Simulation summary

We ran PBE0-D3(BJ)//ωB97X-D3(BJ) on the gas-phase dissociative ionization e⁻ + AlMe(OAc) → AlMe⁺ + OAc + 2 e⁻ (remark: not checked against measurements) and found that its thermodynamic energy threshold E$_{thr}$ at 0 K is 11.79 eV.
When H$_{3}$PO$_{4}$-induced splitting of GaCl$_{2}$(H$_{2}$O)-NH$_{2}$ (GaN model cluster) at its Ga–N bond under aqueous conditions (microsolvated by 3 extra waters, 1 mol/L etchant, metal binds the entering ligand first) is calculated with LC-ωPBE-D3(BJ)/SMD//B3LYP-D4 (remark: this method missed its lab check; the metal has fewer neighbors than in many solids, so may react far more easily than its film; the metal may hold too few waters; ωB97M-V's barriers on metals are below measured ones), the activation free energy at 25 °C (largest rise from the reactants or any earlier minimum) is 64.1 kJ mol⁻¹ and the log10 of the reaction rate per bond in 1/s from the Eyring equation at 25 °C with 1 M etchant is 1.6.